{"compound": "Hf2MoC3", "space_group": "P-3m1", "method": "LAK", "remark": "doubtful: it includes the strain energy of another functional's geometry", "formation energy [eV/atom]": -0.7}
{"compound": "NSe2O", "space_group": "P-1", "system": "at 2 GPa", "method": "rVV10", "computed band gap [eV]": 0.4}